First-principles data

Br-precovered (8.8 atoms/nm²), Si-terminated C54-TiSi<sub>2</sub>(111) with adsorbed TiBr<sub>4</sub>, slab area 1.36 × 10⁻¹⁴ cm² per cell / rev-vdW-DF2 (remark: the surface itself rearranges; it may split as it lands; the layer has a lower arrangement that the search missed; the search may have missed a lower arrangement of the layer; may include a further rebuilding of the surface; the layer is metastable) / longest Ti-Br bond length in the adsorbate 2.34 Å